Computed values

Calculations on Zn2MgCd3O6 (P31m) with r²SCAN yield a hole mass (harmonic mean over directions) of 0.551 m_e. Calculations on ordered W0.25Mo0.75S2 (Pmm2) (-2% biaxial strain in the (010) plane) with GFN1-xTB (tight binding) (remark: doubtful: it relaxed to a cell whose proportions differ from the given one's by over 8%) yield a hole mass (harmonic mean over directions) of 1.045 m_e, an energy relative to the unstrained cell of 9.104 meV/atom and a mean in-plane stress, positive in tension of -4.280 GPa.